Simulation summary

F-43m VFeSb(110) on P-4m2 HgCdTe2(100) [zincblende (110)]
functional: r2SCAN+rVV10 with HSE06 band edges
VBM of VFeSb relative to HgCdTe2: 0.04 eV
CBM of VFeSb relative to HgCdTe2: 1.05 eV

TiSi/N-terminated diamond(111) Schottky junction
functional: r2SCAN
interfacial energy: 3.73 J m⁻²

Hf(0001)/rutile-structured TiO2(110) interface
functional: r2SCAN+rVV10
metal–substrate distance: 1.07 angstrom

NbS2–single-layer ZrSe2 interface
functional: r2SCAN+rVV10
energy per unit area to separate the interface into unrelaxed slabs: 0.271 J m⁻²
interlayer spacing at the contact: 3.281 angstrom
WF of the contact: 6.294 eV
change in E_vac after adding the 2D layer: -0.301 eV

WSe2 on MoSe2
functional: HSE06 with r2SCAN's spin-orbit shift
theoretical Eg(MoSe2): 1.795 eV
theoretical Eg(WSe2): 1.720 eV

crystalline Mo3Os/amorphous HfO2 stack, interfacial oxygen 4.5 nm⁻²
functional: r2SCAN
remark: a learned potential made the glass
separated-electrode WF: 5.227 eV
work per unit area to separate the interface without relaxation: 2.607 J m⁻²

Fd-3m ZnGa2O4(100) on Pnma SrZrO3(010)
functional: r2SCAN+rVV10
ideal work of separation: 2.01 J m⁻²
shortest film–substrate distance: 1.89 angstrom
dipole-induced potential shift at the interface: 1.11 eV

orthorhombic SrZrO3(001)/Rb2O(110) heterojunction
functional: r2SCAN+rVV10 with HSE06 band edges
VBM of SrZrO3 relative to Rb2O: -1.83 eV
CBM of SrZrO3 relative to Rb2O: 0.72 eV

I4/mmm VNi3(001) on Pnnm RuSb2(101)
functional: r2SCAN+rVV10
remark: this method failed a lab check: work of separation
ideal work of separation: 3.45 J m⁻²

CoAl(110) on Sr-ended SrHfO3(010) (orthorhombic perovskite structure)
functional: r2SCAN+rVV10 with HSE06 band edges
ΦBn: 2.71 eV

PrBr3(11-20)/YNiSb(100) stack
functional: r2SCAN+rVV10
ideal work of separation: 0.70 J m⁻²
shortest film–substrate distance: 2.48 angstrom
dipole-induced potential shift at the interface: 0.45 eV

crystalline Ti3Ru/amorphous ZrO2 stack
functional: r2SCAN with HSE06 band edges
remark: a learned potential made the glass; doubtful
ΦBp: 4.317 eV